{"compound": "Ca2Pd4ZnGe3", "space_group": "P-4m2", "method": "r2SCAN", "per-atom electron population of the occupied Pd(4d) states": 9.4, "barycentre of the filled part of the Pd 4d band referenced to the Fermi energy [eV]": -3.61, "per-atom electron population of the occupied Zn(3d) states": 10, "barycentre of the filled part of the Zn 3d band referenced to the Fermi energy [eV]": -7.50, "per-atom electron population of the occupied Ge(4s) states": 1.5, "barycentre of the filled part of the Ge 4s band referenced to the Fermi energy [eV]": -8.92}
{"compound": "Y5Ge3S", "space_group": "P63/mcm", "method": "r2SCAN", "per-atom electron population of the occupied S(3p) states": 4.6, "barycentre of the filled part of the S 3p band referenced to the Fermi energy [eV]": -4.96}
{"compound": "tetragonal Mg2Rh5SnB2", "space_group": "P4/mbm, no. 127", "method": "r2SCAN", "per-atom electron population of the occupied B(2p) states": 2.5, "barycentre of the filled part of the B 2p band referenced to the Fermi energy [eV]": -4.69}
{"compound": "tetragonal Cu5ZnAl2", "space_group": "I4/mmm, no. 139", "method": "r2SCAN", "per-atom electron population of the occupied Cu(3d) states": 9.8, "barycentre of the filled part of the Cu 3d band referenced to the Fermi energy [eV]": -3.65, "per-atom electron population of the occupied Zn(3d) states": 10, "barycentre of the filled part of the Zn 3d band referenced to the Fermi energy [eV]": -7.81, "per-atom electron population of the occupied Al(3p) states": 2.8, "barycentre of the filled part of the Al 3p band referenced to the Fermi energy [eV]": -4.45}